According to r²SCAN, Y2PdPt4Ga3 [P-4m2, tetragonal] has a ħω_p (intraband, unscreened) of 4.05 eV, a minimum unscreened plasma energy over polarizations of 3.28 eV, a lowest bulk plasmon energy of 13.36 eV, a plasmonic quality factor −ε_1/ε_2 at 633 nm of 0.29, a solar absorptance at zero transmittance of 40 % and a VLT (10 nm film) of 32 %.

According to r²SCAN, HfMoGe [Pnma] has a ħω_p (intraband, unscreened) of 3.08 eV, a minimum unscreened plasma energy over polarizations of 2.76 eV, a lowest bulk plasmon energy of 20.41 eV, a solar absorptance at zero transmittance of 46 %, a VLT (10 nm film) of 20 % and a width of the hyperbolic frequency range of 0.00 eV.

At the r²SCAN level, Ba3NiSn4 [Pmmn, orthorhombic] shows a ħω_p (intraband, unscreened) of 2.14 eV, a minimum unscreened plasma energy over polarizations of 1.73 eV, a lowest bulk plasmon energy of 10.55 eV, a solar absorptance at zero transmittance of 54 %, a VLT (10 nm film) of 34 % and a width of the hyperbolic frequency range of 0.00 eV.

According to r²SCAN, HfTi2NiRh2Al3 [Amm2, orthorhombic] has a ħω_p (intraband, unscreened) of 1.59 eV, a minimum unscreened plasma energy over polarizations of 0.81 eV, a lowest bulk plasmon energy of 16.59 eV, a solar absorptance at zero transmittance of 42 %, a VLT (10 nm film) of 20 % and a width of the hyperbolic frequency range of 0.00 eV.

According to r²SCAN, La4Zn3In [R-3m, rhombohedral] has a ħω_p (intraband, unscreened) of 3.34 eV, a minimum unscreened plasma energy over polarizations of 3.14 eV, a lowest bulk plasmon energy of 11.70 eV, a plasmonic quality factor −ε_1/ε_2 at 633 nm of 0.16, a solar absorptance at zero transmittance of 39 % and a VLT (10 nm film) of 21 %.

According to r²SCAN, CaLaMg [I4mm, tetragonal] has a ħω_p (intraband, unscreened) of 2.36 eV, a minimum unscreened plasma energy over polarizations of 1.49 eV, a lowest bulk plasmon energy of 9.99 eV, a plasmonic quality factor −ε_1/ε_2 at 633 nm of 0.83, a solar absorptance at zero transmittance of 35 % and a VLT (10 nm film) of 38 %.

According to r²SCAN, Ca3LaMg8 [R3m] has a ħω_p (intraband, unscreened) of 3.17 eV, a minimum unscreened plasma energy over polarizations of 3.06 eV, a lowest bulk plasmon energy of 10.21 eV, a plasmonic quality factor −ε_1/ε_2 at 633 nm of 1.7, a solar absorptance at zero transmittance of 25 % and a VLT (10 nm film) of 45 %.

According to r²SCAN, Ca6Au5 [Immm, orthorhombic] has a ħω_p (intraband, unscreened) of 3.90 eV, a minimum unscreened plasma energy over polarizations of 3.25 eV, a lowest bulk plasmon energy of 10.64 eV, a plasmonic quality factor −ε_1/ε_2 at 633 nm of 2.8, a solar absorptance at zero transmittance of 29 % and a VLT (10 nm film) of 68 %.

At the r²SCAN level, Y2InN [Cmcm, orthorhombic] shows a ħω_p (intraband, unscreened) of 3.42 eV, a minimum unscreened plasma energy over polarizations of 2.40 eV, a lowest bulk plasmon energy of 12.66 eV, a solar absorptance at zero transmittance of 52 %, a VLT (10 nm film) of 30 % and a width of the hyperbolic frequency range of 0.00 eV.

At the r²SCAN level, Fe2TiSb [Fm-3m] shows a ħω_p (intraband, unscreened) of 3.49 eV, a lowest bulk plasmon energy of 19.58 eV, a solar absorptance at zero transmittance of 48 %, a VLT (10 nm film) of 21 % and a ⟨ε_2^inter⟩ (800–2500 nm) of 22.

According to r2SCAN+rVV10, Y5Sb4Se [I4/mmm, tetragonal] has a ħω_p (intraband, unscreened) of 3.10 eV, a minimum unscreened plasma energy over polarizations of 2.91 eV, a lowest bulk plasmon energy of 15.14 eV, a solar absorptance at zero transmittance of 63 %, a VLT (10 nm film) of 37 % and a width of the hyperbolic frequency range of 0.00 eV.

At the r²SCAN level, Zn5Ga [Amm2, orthorhombic] shows a ħω_p (intraband, unscreened) of 8.51 eV, a minimum unscreened plasma energy over polarizations of 7.26 eV, a lowest bulk plasmon energy of 12.78 eV, a plasmonic quality factor −ε_1/ε_2 at 633 nm of 0.42, a solar absorptance at zero transmittance of 20 % and a VLT (10 nm film) of 7 %.